DFT results

[DFT-PBEsol] Mn4Rh4BiSb3 (P-43m) (remark: without LO-TO splitting): highest-frequency Γ mode without LO–TO splitting = 225 cm-1
[DFT-HSE06] Ni2SrSi2N (I4/mmm), under uniaxial strain of +3% in the [100] direction, other dimensions fixed (remark: without LO-TO splitting): highest-frequency Γ mode without LO–TO splitting = 921 cm-1